DFT results

Q: What does rev-vdW-DF2//r2SCAN+rVV10 give for the reaction Cu(hfac)2 → Cu(hfac)* + hfac* (Cu(hfac)2 = bis(hexafluoroacetylacetonato)copper) at a full inhibitor layer of aniline (bound by aniline → C6H6N* + ½ H2; 1.9 per nm²), less one molecule per cell, on Ru (0001), bare (1.57 nm² supercell) (remark: not checked against measurements; from a constrained structure, not a true saddle)?
A: The transition-state energy (relative to the separated reactants) is -3.56 eV and the shift of the transition-state energy by the inhibitor (inhibited less uninhibited surface, each at its best site) is 0.21 eV.

Q: What does r2SCAN+rVV10 give for the reaction Si2Cl6 → Si2Cl5* + Cl* at a full inhibitor layer of butanethiol (bound by BuSH → C4H9S* + ½ H2; 6.1 per nm²) on bare W(110) (1.48 nm² cell) (remark: not checked against measurements; from a constrained structure, not a true saddle; the inhibitors move aside, over an unknown barrier)?
A: The transition-state energy (relative to the separated reactants) is 6.53 eV, the activation barrier (from the adsorbed state) is 6.86 eV and the shift of the transition-state energy by the inhibitor (inhibited less uninhibited surface, each at its best site) is 7.24 eV.

Q: What does rev-vdW-DF2//r2SCAN+rVV10 give for the reaction LaCp3 → C15H14La* + H* (by C-H scission, on the surface's metal atoms; LaCp3 = tris(cyclopentadienyl)lanthanum) at a full inhibitor layer of aniline (bound by aniline → C6H6N* + ½ H2; 4.5 per nm²) on bare TiN(100) slab (1.78 nm² supercell) (remark: not checked against measurements; other bonds change too)?
A: The transition-state energy (relative to the separated reactants) is 2.42 eV, the shift of the transition-state energy by the inhibitor (inhibited less uninhibited surface, each at its best site) is 2.22 eV and the reaction energy (from the separated reactants to the adsorbed products) is 2.37 eV.

Q: What does rev-vdW-DF2//r2SCAN+rVV10 give for the reaction O-H* + HfCl4 → O-HfCl3* + HCl at a full inhibitor layer of 1,2,4-triazole (bound by triazole + OH* → C2H2N3* + H2O; 4.2 per nm²) on amorphous HfO2 with 6.7 OH per nm² (1.19 nm² cell) (remark: not checked against measurements; from a constrained structure, not a true saddle; one patch of a glass that a learned potential made)?
A: The transition-state energy (relative to the separated reactants) is 1.37 eV, the activation barrier (from the adsorbed state) is 2.62 eV and the shift of the transition-state energy by the inhibitor (inhibited less uninhibited surface, each at its best site) is 2.68 eV.

Q: What does r2SCAN+rVV10 give for the reaction O-H* + HfCl4 → O-HfCl3* + HCl at a full inhibitor layer of (tert-butyl)(dimethylamino)dimethylsilane (bound by SiMe2(tBu)(NMe2) + H* → SiC6H15* + C2H7N; 2.1 per nm²), less one molecule per cell, on a-SiO2 with a surface OH coverage of 4.1 per nm² (1.45 nm² supercell) (remark: not checked against measurements; one patch of a glass that a learned potential made; the slab has a lower form)?
A: The transition-state energy (relative to the separated reactants) is -0.61 eV, the activation barrier (from the adsorbed state) is 0.55 eV, the shift of the transition-state energy by the inhibitor (inhibited less uninhibited surface, each at its best site) is 0.12 eV, the reaction energy (from the separated reactants to the adsorbed products) is -0.74 eV and the reaction energy (from the separated reactants to the separated products) is -0.46 eV.

Q: What does r2SCAN+rVV10 give for the reaction Ru(tmm)(CO)3 → Ru(tmm)(CO)2* + CO* (Ru(tmm)(CO)3 = tricarbonyl(trimethylenemethane)ruthenium) at a full inhibitor layer of p-toluidine (bound by toluidine → C7H8N* + ½ H2; 4.0 per nm²), less one molecule per cell, on Cu (111), bare (1.48 nm² supercell) (remark: not checked against measurements; the inhibitors move aside, over an unknown barrier; the top may be a constrained point on the way into the layer)?
A: The transition-state energy (relative to the separated reactants) is -0.09 eV and the shift of the transition-state energy by the inhibitor (inhibited less uninhibited surface, each at its best site) is 0.53 eV.

Task: estimate the rev-vdW-DF2//r2SCAN+rVV10 result for the reaction O-[C3H9Si]* + WOCl4 → O-WCl4(O[C3H9Si])* at a full inhibitor layer of (dimethylamino)trimethylsilane (bound by SiMe3(NMe2) + H* → SiC3H9* + C2H7N; 2.7 per nm²) on a-Al2O3 with a surface OH coverage of 7.2 per nm² (1.11 nm² supercell) (remark: not checked against measurements; one patch of a glass that a learned potential made; the slab has a lower form).
Answer: transition-state energy (relative to the separated reactants) 0.91 eV, activation barrier (from the adsorbed state) 1.48 eV and reaction energy (from the separated reactants to the adsorbed products) -0.72 eV

Q: What does RPBE//r2SCAN+rVV10 give for the reaction AlMe2(OiPr) → C5H12AlO* + H* (by C-H scission; AlMe2(OiPr) = isopropoxodimethylaluminium) on disordered RuO2 layer on Ru(0001), with 3.8 OH per nm² (a model of ruthenium's native oxide) (1.57 nm² supercell) (remark: r2SCAN+rVV10 missed its lab check on barriers; a structure isn't fully relaxed; its electronic state is in doubt; one patch of a glass that a learned potential made; other bonds change too; the reference surface relaxed to a lower form)?
A: The transition-state energy (relative to the separated reactants) is 1.73 eV.